Simulation summary

Q: What does DFT-r2SCAN give for RuZrSr₂O₆ (space group I4/m) (remark: doubtful: it includes the strain energy of another functional's geometry)?
A: The energy of mixing from SrRuO3 and SrZrO3 in the I4/mcm structure is -8.112 meV/atom.